K2PtF4 (space group I4/mmm)
functional: MACE-MPA-0 (machine-learned potential)
shear modulus (Hill average): 11.52 GPa
Young's modulus (Hill average): 31.30 GPa
elastic constant C11: 50.90 GPa
elastic constant C12: 33.77 GPa
elastic constant C13: 25.19 GPa
elastic constant C33: 61.38 GPa

CrSe2, sheet
functional: r²SCAN
magnetic moment: 0.76 μB per atom